Simulation summary

## Au2 In1 Y1 [P63/mmc]
r2SCAN results
modulus of rigidity: 38.7 GPa
tensile modulus: 103 GPa
Poisson's ratio ν: 0.33
D_calc: 11.4 g cm⁻³
bulk modulus under hydrostatic loading: 103 GPa
universal anisotropic index: 0.12

## Ag1 Ru1 Sc1 Y1 [P4mm]
r2SCAN results
modulus of rigidity: 39.6 GPa
tensile modulus: 104 GPa
Poisson's ratio ν: 0.32
D_calc: 7.15 g cm⁻³
bulk modulus under hydrostatic loading: 94.0 GPa
universal anisotropic index: 0.38

## C14H7NaO8 [P-1]
r2SCAN+rVV10 results
modulus of rigidity: 10.5 GPa
tensile modulus: 27.4 GPa
Poisson's ratio ν: 0.30
D_calc: 1.90 g cm⁻³
bulk modulus under hydrostatic loading: 17.6 GPa
universal anisotropic index: 7.1

## Ni1 Rh1 Sc1 Zn1 [F-43m]
r2SCAN results
modulus of rigidity: 30.1 GPa
tensile modulus: 84.8 GPa
Poisson's ratio ν: 0.41
D_calc: 8.00 g cm⁻³
bulk modulus under hydrostatic loading: 153 GPa
universal anisotropic index: 13

## C4H4Br2CuN8O6 [P21/c]
r2SCAN+rVV10 results
modulus of rigidity: 17.8 GPa
tensile modulus: 45.0 GPa
Poisson's ratio ν: 0.27
D_calc: 2.80 g cm⁻³
bulk modulus under hydrostatic loading: 25.1 GPa
universal anisotropic index: 4.4

## C10H18Cu3N4O16P4 [P-1]
r2SCAN+rVV10 results
modulus of rigidity: 20.5 GPa
tensile modulus: 53.6 GPa
Poisson's ratio ν: 0.31
D_calc: 2.56 g cm⁻³
bulk modulus under hydrostatic loading: 38.2 GPa
universal anisotropic index: 3.5

## Ag1 Cu4 Pd5 [P4/mmm]
r2SCAN results
modulus of rigidity: 46.7 GPa
tensile modulus: 128 GPa
Poisson's ratio ν: 0.37
D_calc: 10.7 g cm⁻³
bulk modulus under hydrostatic loading: 163 GPa
universal anisotropic index: 4.9

## Sr2Pd7ZnP3 [I-4m2]
r2SCAN results
modulus of rigidity: 44.1 GPa
tensile modulus: 118 GPa
Poisson's ratio ν: 0.34
D_calc: 7.88 g cm⁻³
bulk modulus under hydrostatic loading: 120 GPa
universal anisotropic index: 0.35

## Mg3 Ni3 O8 Pd1 [R-3m]
r2SCAN+U results
modulus of rigidity: 97.1 GPa
tensile modulus: 243 GPa
Poisson's ratio ν: 0.25
D_calc: 5.39 g cm⁻³
bulk modulus under hydrostatic loading: 162 GPa
universal anisotropic index: 0.00

## Ba1 In1 Si1 [Imma]
r2SCAN results
modulus of rigidity: 32.5 GPa
tensile modulus: 77.9 GPa
Poisson's ratio ν: 0.20
D_calc: 5.35 g cm⁻³
bulk modulus under hydrostatic loading: 42.9 GPa
universal anisotropic index: 0.32

## F6 K2 Mn1 V1 [Fm-3m]
r2SCAN+U results
modulus of rigidity: 33.7 GPa
tensile modulus: 87.7 GPa
Poisson's ratio ν: 0.30
D_calc: 3.44 g cm⁻³
bulk modulus under hydrostatic loading: 73.9 GPa
universal anisotropic index: 0.84

## Ca1 Ga1 O1 Sc2 [P4/mmm]
r2SCAN results
modulus of rigidity: 66.8 GPa
tensile modulus: 161 GPa
Poisson's ratio ν: 0.20
D_calc: 4.02 g cm⁻³
bulk modulus under hydrostatic loading: 90.2 GPa
universal anisotropic index: 0.09